Computed values

Crystal	Space group	Case	Method	Result
Ba3O9W2	R-3c	substitutional Rh impurity at the W site, substitution level 1/4	r2SCANh	calculated electronic gap between occupied and empty levels 2.163 eV; M_tot per cell 3 μ_B; max. atomic spin moment m_s 1.117 μ_B
ordered ZnSe0.125Te0.875	P3m1	substitutional Al impurity at the Zn site (site 5 of 8), substitution level 1/24	AK13	calculated electronic gap between occupied and empty levels 0.000 eV
Cr2O8RbSc	C2/m	neutral Cr interstitial, periodic cell with 36 atoms	GW (G0W0@r2SCAN)	calculated electronic gap between occupied and empty levels 1.863 eV
In5Ga2P5As2	Imm2	neutral In vacancy (site 3 of 5), 28-atom cell	DFT-PBEsol	calculated electronic gap between occupied and empty levels 0.000 eV; calculated largest energy gap near the Fermi level 0.230 eV
pilsenite (Bi4Te3)	-	substitutional Ag impurity at the Bi site (6-fold site), substitution level 1/16	SOGGA	calculated electronic gap between occupied and empty levels 0.000 eV
AsGa4In3Sb6	Cm	-	DFT (LDA)	calculated electronic gap between occupied and empty levels 0.000 eV
C7Si6Ti	Imm2	substitutional Ge impurity at the C site (site 4 of 4), 7.14% Ge-doped	DFT-PBEsol	calculated electronic gap between occupied and empty levels 0.000 eV
As2Te	P-3m1	neutral Te vacancy (6-fold site), periodic cell with 63 atoms	HSE06+D3(BJ)	calculated electronic gap between occupied and empty levels 0.000 eV